Computed values

| Formula | Space group | Method | in-plane strain for the best match to the Si(001) substrate without symmetry breaking [%] | Smallest commensurate supercell area on Si(001) with at most 2% strain [Å²] | Lattice mismatch strain with Si(001) for the best simple match that retains symmetry [%] | Lattice mismatch strain with Si(001) at the best simple match [%] |
|---|---|---|---|---|---|---|
| MnFe6PtN2 | P4/mmm, no. 123 | r2SCAN | 0.4 | 15 | 0.4 | 0.4 |